O-deficient, Be-doped monoclinic ZrO2 (P21/c), 6.25% of cation sites holding Be and 3.12% of O sites empty for charge neutrality, fully relaxed, single Zr30Be2O62 SQS | r2SCAN (remark: not checked against measurements) | shortest cell edge in the pseudocubic setting 5.166 angstrom | intermediate axis length of the pseudocubic unit cell 5.185 angstrom | longest cell edge in the pseudocubic setting 5.352 angstrom